Calculated properties

r2SCAN run on Li2Rh2ZnAl2Si (P-4m2), (112) surface finished: surface energy = 1.29 J/m²
r2SCAN run on C2 F5 La1 N4 Sr3 (Cm, #8), (11-2) surface (remark: may be polar) finished: surface energy = 1.01 J/m²